Simulation summary

Within LAK on r2SCAN geometries, an In atom (bonded to 5 O and 1 H; to 6 O without the defect; 2.14 Å from the defect) at an O vacancy holding one H (charge +1; as H on metal; the missing O was bonded to 1 In and 2 Ga; nearest metals Ga at 1.7 Å, Ga at 2.2 Å, In at 2.3 Å, In at 3.0 Å and Zn at 3.4 Å) in amorphous phase of In-Ga-Zn-O with 2:1:1 cation stoichiometry (remark: such values missed their lab check, which had only other elements; a learned potential made the glass) is found to have a ¹¹⁵In quadrupolar coupling constant C_Q of -212 MHz.

Within HSE06 on r2SCAN geometries, an In atom (bonded to 5 O; 2.65 Å from the defect) at interstitial H (charge -1; as a hydroxyl; nearest metals Ga at 2.3 Å, In at 2.5 Å, Ga at 2.5 Å, In at 2.6 Å and In at 2.9 Å) in amorphous phase of In-Ga-Zn-O with 3:2:1 cation stoichiometry (remark: such values missed their lab check, which had only other elements; a learned potential made the glass; metals trap two of the electrons, and in HSE06 such forms are almost never as stable as charge +1; includes a lasting rearrangement of the glass) is found to have a ¹¹⁵In quadrupolar coupling constant C_Q of 168 MHz.

An In atom (bonded to 6 O; 3.95 Å from the defect) at an O vacancy holding one H (charge +1; as H on metal; the missing O was bonded to 4 In; nearest metals In at 2.0 Å, In at 2.3 Å, In at 2.4 Å, In at 2.8 Å and In at 4.0 Å) in a-In₂O₃ was studied in HSE06 on r2SCAN geometries (remark: such values missed their lab check, which had only other elements; a learned potential made the glass), where its ¹¹⁵In quadrupolar coupling constant C_Q equals -162 MHz.

Within HSE06 on r2SCAN geometries, an In atom (bonded to 6 O; 3.82 Å from the defect) at interstitial H (charge -1; as H on metal; nearest metals Zn at 1.6 Å, In at 2.0 Å, In at 3.3 Å, In at 3.3 Å and Zn at 3.4 Å) in amorphous phase of In-Ga-Zn-O with 5:1:6 cation stoichiometry (remark: such values missed their lab check, which had only other elements; a learned potential made the glass; usually not the lowest form at this charge) is found to have a ¹¹⁵In quadrupolar coupling constant C_Q of 185 MHz.